Calculated properties

reaction Rh(CH2CHCHCH2)(Cp)* + O* → Rh(CH2CHCHCH2)* + cyclo[CH(O)CHCHCHCH]* on Rh(100); harmonic transition-state theory on r²SCAN+rVV10//rev-vdW-DF2 (remark: the same calculation in rev-vdW-DF2 missed its lab check on barriers; only an estimate, as no saddle converged); log10 of the backward rate constant in s⁻¹ (300 °C, per site at unit coverages) -0.5